Calculated properties

ωB97M-V//ωB97X-D3(BJ) predicts that the gas-phase proton-transfer reaction AlF3 + HCl → AlClF2 + HF (remark: this method missed its lab check on activation energies; the saddle lies below the separated products) has an activation enthalpy at 298 K (from separated reactants, singlet path) of -24.4 kJ/mol. PBE0-D3(BJ) gives the gas-phase reaction Al(OiPr)3 + H2S → Al(OiPr)2(SH) + iPrOH (remark: not checked against measurements) a reaction enthalpy at 298 K of 18.4 kJ/mol and a reaction entropy at 298 K and 1 bar of 44 J/(mol K). harmonic transition-state theory on rev-vdW-DF2 gives the reaction N(CH3)2* → CH3NCH2* + H* on Ru(0001) (remark: this method missed its lab check on barriers) a log10 of the forward rate constant in s⁻¹ (200 °C) of 9.7, a log10 of the forward rate constant in s⁻¹ (300 °C) of 10.3, a log10 of the forward rate constant in s⁻¹ (400 °C) of 10.7 and a log10 of the backward rate constant in s⁻¹ (300 °C, per site at unit coverages) of 6.3. r2SCAN ΔSCF on r2SCAN+rVV10 geometries predicts that a Si atom (in C3H7ClSi; bonded to C and Cl, and to 2 O of the surface) of the adsorbed product of the step O-H* + O-Si(nPr)Cl2* → (O)2Si(nPr)Cl* + HCl (earlier: Si(nPr)Cl3 binds at O-H and loses Cl as HCl) on amorphous SiO2 with 4.1 OH per nm² (coverage 0.69 per nm²) (remark: its lab check passed, but had no case like this; one small patch, and a learned potential made the glass; the surface is metastable, as it has a lower form; the product may have lower forms) has a core-level Si 2p3/2 binding energy (from the vacuum level of the adsorbate-free surface, calibrated to one measured line) of 108.50 eV, a core-level Si 2p3/2 binding-energy shift (relative to the substrate's own line) of -0.36 eV, an initial-state part of the Si 2p3/2 shift (relative to the substrate's own line) of -0.20 eV and a final-state (screening) part of the Si 2p3/2 shift (relative to the substrate's own line) of -0.16 eV. r2SCAN on HSE06 geometries predicts that V(B)-V(N) in cubic boron nitride (F-43m) (charge +2, spin 1, about C3v symmetry, nucleus: B with 4 N at 1.53 to 1.58 Å, 1.53 Å from the atom with the most spin, mean of 3 alike) (remark: the sign means little, as η is near 1) has a quadrupole coupling eQVzz/h of ¹¹B of 0.32 MHz. rev-vdW-DF2//r2SCAN+rVV10 gives the reaction O(g) → O(surface) on Al(111) surface carrying 7.3 adsorbed oxygen atoms per nm², with no termination before adsorption (0.83 nm² cell) (remark: r2SCAN+rVV10 missed its lab check) a mean reaction energy (from zero up to this coverage) of -7.76 eV. RPBE ΔSCF on r2SCAN+rVV10 geometries predicts that a Si atom (bonded to 2 H and 2 I, and to O of the surface) of intact adsorbed SiH2I2 on O-covered Ir(111) (0.25 ML, fcc sites, 2×2) (coverage 0.98 per nm²) (remark: its lab check passed, but had no case like this; at best metastable, as a reacted form is lower) has a core-level Si 2p3/2 binding energy (from the Fermi level, calibrated to one measured line) of 100.55 eV. TASK on r2SCAN+rVV10 geometries gives a short-circuited SrIrO3/PbZr0.5Ti0.5O3/SrIrO3 (001) capacitor with a tetragonal P4mm film and SrO-terminated electrodes (17 cation planes thick, ending in (Zr,Ti)O2, ordered alloy, cubic perovskite SrIrO3 strained to fit the film, abrupt single-domain model) (remark: the same calculation in r2SCAN+rVV10 missed its lab check; sensitive to spin; a band edge is near the Fermi level in r2SCAN+rVV10, so carriers may spill into the film; includes any change in the interface's bonding) a change in the electron barrier on polarization switching (pointing away from the electrode minus toward it) of 2.42 eV. r2SCAN+rVV10 predicts that the reaction SbH3(g) → SbH2* + H* (dissociative adsorption) at two neighbouring rebonded atoms at a step's foot (bare Si and bare Si) on otherwise H-covered Si(001)-2×1 with rebonded SB steps (4.73 nm² cell) (remark: this method missed its lab check on barriers; no saddle was found) has an activation barrier (from the start of the path) of 0.00 eV. RPBE on rescaled r2SCAN geometries gives an isolated [110] wire in vacuum, 0.47 nm in diameter, of cubic nickel disilicide (Fm-3m) (5 atoms per repeat, as Ni2Si3) (remark: not checked against measurements) an excess energy over the bulk crystal (0 K, surplus atoms referred to Ni metal) of 0.946 eV/atom and an excess energy per nominal surface area (0 K, surplus atoms referred to Ni metal) of 1.31 J/m². RPBE//rev-vdW-DF2 gives Al(acac)I adsorbed on Al/Ir-terminated IrAl(110) (acac: acetylacetonate) (remark: the same calculation in rev-vdW-DF2 missed its lab check) a formation energy (against Al(s), CH4(g), H2O(g), HI(g) and H2(g)) of 3.04 eV. r2SCAN meta-GGA predicts that oxygen vacancy in amorphous indium–gallium–zinc oxide (In:Ga:Zn atomic ratio 2:3:1) (174-atom sample no. 7) (remark: a learned potential made the glass; not checked against measurements; the RPA puts such levels lower in energy) has a transition level below conduction band (+2/0, between each charge's most stable site) of -0.46 eV. r2SCAN with HSE06 band edges predicts that Re on Al's site in wurtzite AlN (P63mc) (remark: spin-orbit coupling matters here, and is left out; less sure for a partly filled d or f shell; the host's gap may be too narrow) has a transition level above valence band (+2/+1) of 2.47 eV, a transition level below conduction band (+2/+1) of 3.13 eV, a transition level above valence band (+1/0) of 3.30 eV, a transition level below conduction band (+1/0) of 2.30 eV, a transition level above valence band (0/-1) of 4.45 eV and a transition level below conduction band (0/-1) of 1.15 eV. PBE0-D3(BJ)/SMD//B3LYP-D4 predicts that NH3-assisted hydrolysis of the Si–N bond in the silicon nitride cluster model Si(NH2)2F-NHSiH3 in aqueous solution (3 further explicit waters, etchant at 1 mol/L, associative path) (remark: this method missed its lab check; probably overstates the barrier, as another protonated group would leave first; another path, with a much lower barrier, may be taken instead; ωB97M-V's Si-N barriers are far below those from measured etch rates) has a Gibbs energy barrier at 25 °C (largest rise from the reactants or any minimum reached first) of 46.6 kJ/mol and a log10 of the Eyring rate per bond in s⁻¹ (25 °C, 1 mol/L of etchant) of 4.6. r2SCAN+rVV10 gives an F atom (in F5Mo; bonded to Mo, and to Al of the surface; one of 3 alike) of the adsorbed product of the step MoF6 → MoF5* + F* on clean (0001)-oriented α-Al2O3 surface (coverage 0.73 per nm²) (remark: the product may have lower forms) a bond length F-Mo of 2.19 Å, a bond length F-Al (to the surface) of 1.76 Å and a height above the adsorbate-free surface's top heavy atom of 1.8 Å. ωB97M-V//ωB97X-D3(BJ) gives the gas-phase ion-pair formation e⁻ + WOF4(OMe2) → WOF3(OMe2)⁺ + F⁻ + e⁻ (remark: not checked against measurements) a thermochemical threshold energy at 0 K of 9.19 eV. a collision-limit estimate on ωB97M(2)//PBE0-D3(BJ) predicts that the gas-phase reaction Mo(CO)3 → Mo(CO)2 + CO (remark: not checked against measurements) has a log10 of an upper bound on the high-pressure rate constant in s⁻¹ (200 °C) of -9.3, a log10 of an upper bound on the high-pressure rate constant in s⁻¹ (300 °C) of -4.4 and a log10 of an upper bound on the high-pressure rate constant in s⁻¹ (400 °C) of -0.9. ωB97M-V//ωB97X-D3(BJ) predicts that the gas-phase dissociative ionization e⁻ + PH2(NHMe) → PH(NHMe)⁺ + H + 2 e⁻ (remark: not checked against measurements) has a thermochemical threshold energy at 0 K of 10.10 eV. r2SCAN+rVV10//rev-vdW-DF2 predicts that Al(CH3CH(CH2)CH3)(acac) adsorbed on Al/Rh-terminated RhAl(110) (acac: acetylacetonate) (remark: the same calculation in rev-vdW-DF2 missed its lab check) has a formation energy (against Al(s), CH4(g), H2O(g) and H2(g)) of 4.60 eV. r2SCAN-D4/SMD//B3LYP-D4 predicts that the aqueous cleavage of the Si-O bond of Si(CH3)3-OSiH3 (a cluster model of a low-k organosilicate) by NH3 (3 further explicit waters, etchant at 1 mol/L, associative path) (remark: this method missed its lab check; in ωB97M-V/SMD it lies below a neighboring minimum, so is no barrier from that side) has a Gibbs energy of the first transition state relative to the separated reactants (Si-N forms, 25 °C) of 75.2 kJ/mol. HISS gives a Si vacancy near the interface of coherently strained Si0.75Ge0.25 on a Si(001) substrate (4.8 Å into the Si0.75Ge0.25 from interface 1, at a site bonded to 4 Si, Fermi level at the VBM of Si0.75Ge0.25, against Si) (remark: one site in one model; the defect moves or rebonds away from this site; not checked against measurements) a formation energy (charge +2) of 4.37 eV and a formation energy (charge +1) of 4.27 eV. HSE06 on r2SCAN geometries gives a Ga atom (bonded to 4 O; 3.82 Å from the defect) at interstitial H (charge -1; as a hydroxyl; nearest metals Ga at 2.4 Å, Ga at 2.4 Å, Ga at 2.8 Å, Ga at 3.0 Å and Ga at 3.3 Å) in amorphous Ga2O3 (remark: such values missed their lab check; a learned potential made the glass; metals trap two of the electrons, and in HSE06 such forms are almost never as stable as charge +1; includes a lasting rearrangement of the glass) a quadrupole coupling C_Q of ⁷¹Ga of -21.8 MHz. HSE06 (partly with r2SCAN force constants) + T-matrix predicts that a Br(N) center in gallium nitride (charge +2) (remark: not checked against measurements; the defect's scattering is probably a little low; a weak resonance can come from the cell's size) has a resonant phonon-scattering frequency of 2.8 THz. r2SCAN-D4//ωB97X-D3(BJ) predicts that the gas-phase dissociative electron attachment e⁻ + ZnEt(nPr) → Zn(nPr) + C2H5⁻ (remark: not checked against measurements) has a thermochemical threshold energy at 0 K of 3.00 eV.